Computed values

Task: estimate the GGA-PBEsol result for Ag-site Hg (site 2 of 3) in Ni-Ag-In compound Ni$_2$AgIn [P$\bar{6}$m2] (sublattice concentration 1/9).
Answer: substitutional energy -0.51 eV

Q: What does r²SCAN give for the (110) surface of NbRu3Co2Al4 [P4mm] (6.4 Å film)?
A: The electron work function is 4.70 eV.

Task: estimate the HSE result for Sn-site Sb (7-fold site) in Pd-Ni-Sn compound Pd$_2$NiSn$_4$ [R$\bar{3}$m] (sublattice concentration 1/16).
Answer: electronic DOS in a window of about ±0.4 eV centered on the Fermi energy 0.304 states/eV per atom

Q: What does PBE0 give for Cs$_2$LiSb (cesium lithium antimonide) [Cmcm]?
A: The E$_{onset}$ (α = 10 μm⁻¹) is 2.744 eV, the R(589 nm) is 20.87 %, the index of refraction at 589 nm is 2.682, the k (589 nm) is 0.000, the index of refraction at 193 nm is 1.073 and the k (193 nm) is 1.155.